Computed values

At the r2SCAN+rVV10 level, a surface Si atom (bonded to F and 3 O, and to N of the adsorbate; 1.2 Å below the adsorbate-free surface's top heavy atom) beside intact adsorbed Sn(NMe2)4 on α-cristobalite SiO2(101) with 4.9 F per nm² (coverage 0.61 per nm²) shows a Si-F bond distance of 1.64 Å, a shortest Si–O bond length of 1.64 Å, a longest Si-O bond distance of 1.71 Å and a d(Si–N_ads) of 1.99 Å.